compound; space group; system; method; result
Mn3PdB2; Fmm2, no. 42; -; r²SCAN; calculated energy band gap 0.00 eV
NiV2Si2; Immm, no. 71; -; PBEsol+DMFT; "maximum long-time d-shell magnetic moment in the paramagnetic phase 0.200 μ_B; largest equal-time local magnetic moment of any d shell 1.900 μ_B; effective mass enhancement 1.298"
CsNdS2; P63/mmc; at 3 GPa; LDA+U; total magnetic moment per atom 0.75 Bohr magnetons per atom
ZnBeS2; I-42d, no. 122; -; PBEsol; bulk modulus B0 88 GPa